Calculated properties

Within rev-vdW-DF2, As9SeS5 in Cm, #8 (remark: doubtful: a label or description may not fit the structure that was computed) is found to have a mixing energy relative to As3Se2 and As3S2 in the R-3m structure of 0.271 meV atom⁻¹.